Computed values

PBEsol predicts that tetragonal BiZnSrF [No. 129] (ε_biax = +0.5% in the (001) plane) has a volume of 22 Å3/atom. PET-OMAD-S (machine-learned potential) predicts that orthorhombic Y4SiPTe2 [No. 74] has a GH of 41.68 GPa, an E_VRH of 104.2 GPa, a Voigt-Reuss-Hill Poisson ratio ν_VRH of 0.250, a polycrystalline P-wave velocity of 4.796 km/s, a transverse sound velocity vt of the polycrystalline aggregate of 2.768 km/s and a Debye temperature derived from elastic moduli of 310.6 K. RPA@r2SCAN predicts that hexagonal Al2Ni4ZrSc [No. 187] has a formation energy of -0.6 eV per atom. PBEsol gives tetragonal PdMn [No. 123] (ε_biax = +2% in the (001) plane) (remark: not the ground state) an electronic density of states near the Fermi level (within about 0.2 eV) of 0.507 states/eV per atom, an average vF of 5.505 10⁵ m/s, a spin polarization around the Fermi energy of -44.59 % and a highest spin moment of any atom of 3.962 μ_B. When unstrained PdMn (CuAuI type, P4/mmm) is measured, the ordered moment is 4.4 μB (for Mn, 298 K, neutron diffraction). r2SCAN gives orthorhombic TaTiO4 [No. 36] a formation energy of -3.0 eV per atom. PBEsol gives monoclinic V5S8 [No. 12] (ε_biax = +0.5% in the (100) plane) a volume of 16 Å3/atom. TM predicts that tetragonal ordered FeS0.25Te0.75 [No. 99] (remark: doubtful: it includes the strain energy of another functional's geometry) has a formation energy of -0.1 eV per atom. rVV10 gives monoclinic C2H7NS [No. 9] (at p = 3 GPa) a mh* (harmonic average over directions) of 1.242 m_e. revTPSS predicts that NbCrN [P4/nmm] has an electronic density of states near the Fermi level (within about 0.2 eV) of 0.371 states/eV per atom. rev-vdW-DF2 gives monoclinic Hf3SSe3Te2 [No. 8] (ε_biax = -0.8% in the (100) plane) an electronic density of states near the Fermi level (within about 0.2 eV) of 0.151 states/eV per atom, an E(ε) − E(0) of 0.696 meV atom⁻¹ and a mean biaxial stress (tension positive) of -0.461 GPa. HSE06 predicts that orthorhombic AlNaSTe [No. 24] (remark: doubtful) has a mh* (harmonic average over directions) of 1.104 m_e. PET-OMat-S (machine-learned potential) gives rhombohedral Sn3InAu3 [No. 148] a volume of 26 Å3/atom. PBEsol gives hexagonal Al6Ga2Mn [No. 189] (+2% uniaxial deformation along [0001]) (remark: doubtful) an electronic density of states near the Fermi level (within about 0.2 eV) of 0.367 states/eV per atom. MACE-MPA-0+D3(BJ) (machine-learned potential) predicts that triclinic Au3AlO6 [No. 2] has a GH of 53.21 GPa, an E_VRH of 138.7 GPa, a Voigt-Reuss-Hill Poisson ratio ν_VRH of 0.303, a polycrystalline P-wave velocity of 4.462 km/s, a transverse sound velocity vt of the polycrystalline aggregate of 2.372 km/s and a Debye temperature derived from elastic moduli of 339.7 K. TASK predicts that post-perovskite MgGeO3 [Cmcm] (+1% biaxial strain in the (001) plane, other dimensions held) (remark: doubtful) has a mh* (harmonic average over directions) of 1.640 m_e. SevenNet-0 (machine-learned potential) gives tetragonal Fe3Pb4O8I [No. 123] (at p = 3 GPa) a volume of 16 Å3/atom.